First-principles data

We ran DFT (PBEsol) on Pb substituting for Bi (site 2 of 2) in a sheet of Bi2InSbS2Te4 (1 in 4) and found that its substitution energy E$_{sub}$ is 0.49 eV.

When aluminum substituting for cadmium (Al$_\text{Cd}$) (site 2 of 4) in ordered CdSe$_{0.25}$Te$_{0.75}$ (#6) (1 in every 16 substituted) is calculated with PBEsol+D3(BJ) (remark: doubtful: it includes the strain energy of another functional's geometry), the substitution energy E$_{sub}$ is 0.41 eV.

We ran DFT (PBE) on copper substituting for chromium (Cu$_\text{Cr}$) in Mo$_3$CrN$_4$ (molybdenum chromium nitride) (#187) (1 in every 4 substituted) (remark: doubtful: it includes the strain energy of another functional's geometry) and found that its substitution energy E$_{sub}$ is 2.44 eV.

We ran DFT-LDA on gallium substituting for zinc (Ga$_\text{Zn}$) (site 1 of 4) in ordered Cd$_{0.2}$Zn$_{0.8}$S$_{0.2}$Se$_{0.8}$ (#8) (1 in every 12 substituted) (remark: doubtful: it includes the strain energy of another functional's geometry) and found that its substitution energy E$_{sub}$ is 0.97 eV.

We ran DFT (PBE) on Sn substituting for Ga (site 1 of 3) in Ga3AlSb4 (R3m) (1 in 12) (remark: doubtful) and found that its substitution energy E$_{sub}$ is 0.69 eV.

We ran DFT (PBEsol) on boron substituting for nitrogen (B$_\text{N}$) in TaN (tantalum nitride) (#189) (1 in every 18 substituted) and found that its substitution energy E$_{sub}$ is 2.79 eV.

When indium substituting for titanium (In$_\text{Ti}$) in a sheet of TiS$_2$ (titanium sulfide) (1 in every 12 substituted) is calculated with DFT-LDA, the substitution energy E$_{sub}$ is 3.92 eV.

When Fe substituting for Mg in wurtzite MgO (P63mc) (1 in 18) is calculated with DFT (PBEsol), the substitution energy E$_{sub}$ is 4.08 eV.

When zinc substituting for gallium (Zn$_\text{Ga}$) in GaSb-I (1 in every 16 substituted) is calculated with PBE+D3(BJ) (remark: doubtful: it includes the strain energy of another functional's geometry), the substitution energy E$_{sub}$ is 0.38 eV.

When Ta substituting for W in Li2WO4 (Fd-3m) (1 in 4) is calculated with SCAN (remark: doubtful: it includes the strain energy of another functional's geometry), the substitution energy E$_{sub}$ is 0.75 eV.

When antimony substituting for germanium (Sb$_\text{Ge}$) (site 2 of 3) in ordered Sn$_{0.25}$Ge$_{0.75}$ (#164) (1 in every 24 substituted) is calculated with r2SCAN meta-GGA (remark: doubtful), the substitution energy E$_{sub}$ is 0.48 eV.

We ran r2SCAN meta-GGA on lead substituting for silver (Pb$_\text{Ag}$) in chalcopyrite AgInSe$_2$ (1 in every 8 substituted) and found that its substitution energy E$_{sub}$ is 0.77 eV.